Simulation summary

A Zn interstitial in diamond-cubic Ge (at the measured lattice, charge +1, spin 1/2, about Td symmetry, nucleus: Ge with 4 Ge at 2.45 to 2.51 Å and 1 Zn at 2.87 Å, 2.87 Å from the atom with the most spin, mean of 6 alike) was studied in DFT-HSE06 (remark: probably depends on the cell's size; the isotropic part lacks core polarization), where its principal ⁷³Ge hyperfine value (smallest in size) equals -12.1 MHz, its principal ⁷³Ge hyperfine value (middle in size) equals -12.4 MHz and its principal ⁷³Ge hyperfine value (largest in size) equals -12.7 MHz.